DFT results

Within r²SCAN, a chlorine dopant on a carbon site neighboring a vanadium dopant on a silicon site in 4H-silicon carbide (on the hexagonal site of C and the hexagonal site of Si, net spin 2 μB at charge 0 and 3 μB at charge -1, in a metastable form at charge 0) (remark: the spin is unsure; depends on the cell's size; this method missed its lab check) is found to have an ε(−/0) − Ev of 2.38 eV and an Ec − ε(−/0) of 0.23 eV.
Within HISS, a strontium dopant on a hafnium site (SrHf) in polar orthorhombic hafnium oxide in Pca2_1 (net spin 0 μB at charge 0 and 1 μB at charge -1) (remark: one charge is never the lowest (negative U); this method missed its lab check) is found to have an ε(−/0) − Ev of 1.86 eV and an Ec − ε(−/0) of 5.11 eV.
Within HSE, C on Si's site next to N on Si's site in diamond cubic Si in Fd-3m (net spin 1 μB at charge 0 and 0 μB at charge -1) is found to have an ε(−/0) − Ev of 0.58 eV and an Ec − ε(−/0) of 0.56 eV.